Simulation summary

formula & space group & method & result \\
\hline
AcLaS2Se2Tl2 & P2/m, monoclinic & HSE06 & average bond length from Se to its 6 closest atoms 3.186 angstrom; average bond length from S to its 6 closest atoms 3.197 angstrom \\
La3P3SeSr3Te2 & Cm, monoclinic & r²SCAN & average bond length from Se to its 6 closest atoms 3.219 angstrom; average bond length from Te to its 6 closest atoms 3.297 angstrom \\
ordered HfTe0.5Se0.5 & Pc, monoclinic & r²SCAN & average bond length from Se to its 6 closest atoms 2.794 angstrom; average bond length from Te to its 6 closest atoms 2.825 angstrom \\
AcLaS3SeTl2 & Pm, monoclinic & HSE06 & average bond length from Se to its 6 closest atoms 3.178 angstrom; average bond length from S to its 6 closest atoms 3.162 angstrom \\